DFT results

## GaCrSe3 (C2/m)
DFT-PBE results
formation energy from the elements: -0.50 eV per atom

## GdMoB2 (Pnma)
DFT (r2SCAN) results
average volume per atom: 13.4 Å^3/atom

## Na2NiPdF6 (P2_1/c)
DFT-PBE results
mass density: 4.22 g cm⁻³
ΔE vs. competing phases: 38 meV/atom
cohesive energy: 3.72 eV per atom

## Fe3O5 (C2/m)
DFT (r2SCAN) results
net magnetization: 0.00 Bohr magnetons per atom

## Ca2AlTaO6 (R-3)
hybrid DFT (HSE06) results
calculated Eg (direct): 5.93 eV
mass density: 5.75 g cm⁻³
ΔE vs. competing phases: 9 meV/atom

## Co3H (P6_322), transition: Curie
PBE linear response, Monte Carlo results
linear-response Curie temperature TC: 1555 K

## TmPt4Hg (F-43m)
DFT-PBEsol results
remark: 4f levels left out
calculated band gap Eg: 0.00 eV

## K2HgGeO4 (I-4)
r2SCANh results
calculated band gap Eg: 2.74 eV